DFT results

β-silicon carbide, Cr-on-Si substitution (Cr$_{Si}$), 3C polytype, charge +1, spin 1/2, about D2d symmetry, nucleus: Si with 4 C at 1.88 to 1.92 Å, 3.09 Å from the atom with the most spin, mean of 4 alike by DFT-HSE06 (remark: the isotropic part lacks core polarization) → isotropic hyperfine constant a(²⁹Si) -4.24 MHz, ²⁹Si dipolar hyperfine coupling T (A∥ = a$_{iso}$ + 2T) 0.83 MHz
silicon, As-S pair (As$_{Si}$–S$_{Si}$), charge 0, spin 1/2, about Cs symmetry, nucleus: Si with 4 Si at 2.35 to 2.37 Å, 3.75 Å from the atom with the most spin, mean of 2 alike by r2SCAN on HSE06 geometries (remark: the cell is far too small for this state; the isotropic part lacks core polarization) → isotropic hyperfine constant a(²⁹Si) -18.1 MHz, ²⁹Si dipolar hyperfine coupling T (A∥ = a$_{iso}$ + 2T) -0.95 MHz
β-silicon nitride, Re-on-Si substitution (Re$_{Si}$), charge +1, spin 1, about Cs symmetry, nucleus: Si with 4 N at 1.72 to 1.74 Å, 3.09 Å from the atom with the most spin, mean of 2 alike by DD-PBE0 on HSE06 geometries (remark: the isotropic part lacks core polarization) → isotropic hyperfine constant a(²⁹Si) -11.1 MHz, ²⁹Si dipolar hyperfine coupling T (A∥ = a$_{iso}$ + 2T) -0.86 MHz